formula	case	functional	remark	quadrupole coupling C_Q of ¹¹⁵In [MHz]	field-gradient asymmetry η
amorphous InGaZnO4	In atom (bonded to 5 O and 1 H; to 6 O without the defect; 2.07 Å from the defect) at an O vacancy holding one H (charge +1; as H on metal; the missing O was bonded to 1 In and 3 Zn; nearest metals Zn at 1.8 Å, Zn at 2.0 Å, In at 2.2 Å, Zn at 2.6 Å and Ga at 3.3 Å)	r2SCAN	such values missed their lab check, which had only other elements; a learned potential made the glass	174	0.44